Calculated properties

- InGa4AlP6 in Pmm2, +3% uniaxial strain along [001]: r²SCAN electron band mass 0.36 m_0